First-principles data

## monoclinic ordered Rb₀.₅K₀.₅BiF₄ (space group C2/m)
BEEF-vdW results
remark: doubtful
electron effective mass m*: 1.36 mₑ

## monoclinic potassium palladium platinum sulfide K₄PdPtS₄ (space group Cm)
HSE06 results
electron effective mass m*: 0.85 mₑ